DFT results

- ordered Ga0.6Al0.4Sb [I-4m2, #119]: DFT-PBE (remark: doubtful: the gap is so narrow that the bands may be inverted) hole mass (harmonic mean over directions) 0.053 m_e